compound  symmetry  theory  result
ordered YPt$_2$Ge$_{0.5}$Si$_{1.5}$  P-4m2  DFT (r2SCAN)  Im ε$_{inter}$ at ħω = 3 eV 11; Im ε$_{inter}$ at ħω = 5 eV 8.2
Sr$_2$PdPt$_2$  Immm  DFT (r2SCAN)  Im ε$_{inter}$ at ħω = 3 eV 9.5; Im ε$_{inter}$ at ħω = 5 eV 6.4
c-TiS$_2$  -  DFT (r2SCAN)  Im ε$_{inter}$ at ħω = 0.5 eV 7.9; Im ε$_{inter}$ at ħω = 0.75 eV 6.3; Im ε$_{inter}$ at ħω = 1 eV 7.2; Im ε$_{inter}$ at ħω = 1.25 eV 11; Im ε$_{inter}$ at ħω = 1.5 eV 14; Im ε$_{inter}$ at ħω = 2 eV 16
AuZn$_3$  P6$_3$/mmc  DFT (r2SCAN)  Im ε$_{inter}$ at ħω = 3 eV 11; Im ε$_{inter}$ at ħω = 5 eV 3.0